When a freestanding HfO<sub>2</sub> membrane with (-111) faces and 6 cation layers, derived from the monoclinic P21/c polymorph (bare, doped with 1 N for O and 1 F for O per 44 Å² cell, dopants in the second cation layer) is calculated with r²SCAN+rVV10 (remark: not checked against measurements), the shortest distance from F to N is 2.52 Å and the mean change in the bond vectors far from the dopants is 0.00 Å.